an O vacancy with added N near the interface of amorphous Al2O3 on amorphous In3GaZn2O8 (0.4 Å into the amorphous Al2O3 from interface 2) was studied in TASK (remark: one site in one model; a metastable level in HSE06; the defect moves or rebonds away from this site; includes a wider rearrangement of the stack; the same calculation in HSE06 missed its lab check), where its +4/+3 trap level above the valence band edge of amorphous In3GaZn2O8 equals 0.79 eV and its +3/+2 trap level above the valence band edge of amorphous In3GaZn2O8 equals 0.42 eV. interstitial Cl near the interface of amorphous HfO2 on amorphous In3GaZn2O8 (0.3 Å into the amorphous In3GaZn2O8 from interface 2, bonded to 1 O + 1 Zn at charge +1, bonded to 2 Hf + 1 Zn at charge -1) was studied in HISS (remark: one site in one model; a metastable level in HSE06; includes a wider rearrangement of the stack; the defect moves or rebonds away from this site; not converged with the cell's size; the same calculation in HSE06 missed its lab check), where its 0/-1 trap level above the valence band edge of amorphous In3GaZn2O8 equals 1.28 eV.